Simulation summary

compound, symmetry, system, functional, remark, result, experiment
Mo5TaTi2, P42/mmc, -, r2SCAN meta-GGA, -, calculated density 9.867 g/cm³; mean nearest-neighbor separation 2.741 Å; length of lattice vector a 6.335 Å; c 6.344 Å, -
Ni4Pt4RuFe, P4mm, -, optB88-vdW, -, average DOS within approximately ±0.2 eV of the Fermi level 1.444 states/eV per atom; spin polarization around the Fermi energy -35.26 %; highest spin moment of any atom 2.747 Bohr magnetons, -
InPd6Cr, P4/mmm, +1% uniaxial deformation along [100], GAM, -, average DOS within approximately ±0.4 eV of the Fermi level 0.892 states/eV per atom; highest spin moment of any atom 3.292 Bohr magnetons, -
SnCo, Pm-3m, -, DFT-LDA, -, net spin moment 0.33 Bohr magnetons per atom, -
Zn6Pd2Pt, C2/m, ε_biax = -1.5% in the (001) plane, r2SCAN meta-GGA, -, first-shell Pd bond distance (max.) 2.845 Å; strain perpendicular to the (001) plane 2.453 %, -
rock-salt SrO, Fm-3m, "+3% biaxial strain in (110), no Poisson relaxation", r2SCAN meta-GGA, -, effective mass of electrons 0.53 m0, "unstrained SrO (Fm-3m): electron mass = 0.77 m_e (polaron, Hall mobility)"
Mn3B4, Immm, at 16 GPa, PBEsol+DMFT, -, largest persistent d-electron local moment in the paramagnet 1.264 Bohr magnetons; maximum instantaneous local moment of a d shell 2.217 Bohr magnetons; QP mass enhancement 3.176, -
PF4, P1, -, HSE06+D3(BJ), -, calculated lowest direct bandgap 7.681 eV, -
W5Ti2, C2/m, +0.8% uniaxial deformation along [010], EAM (force field), -, E(ε) − E(0) 0.917 meV/atom; σ_uniaxial (tensile > 0) 2.261 GPa, -
B8N2AsP3Sb2, C2, -, LMBJ, -, calculated band gap 1.77 eV, -
Au8AgSn2, C2/m, -1% uniaxial strain along [100], DFT (PBEsol), -, volume 18.2 Å^3/atom, -
NiW3Zr2, C2, under 8 GPa, DFT (PBEsol), -, calculated band gap 0.00 eV, -
bromoform (CHBr3), P63, -, SevenNet-l3i5+D3(BJ) (machine-learned potential), without LO-TO splitting, highest Γ-point phonon frequency 3126 cm^-1, -
VTe2, P63mc, under 0.5 GPa, HSE06 hybrid DFT, doubtful, highest spin moment of any atom 1.812 Bohr magnetons, -
Ta6Al2HfC6, Immm, -, PET-MAD-S 1.6 (machine-learned potential), -, K0 234 GPa, -
CuCoRuTi3, I4/mmm, "ordered, space group I4/mmm, 100% unlike pairs", DFT (PBEsol), -, net spin moment 0.07 Bohr magnetons per atom, -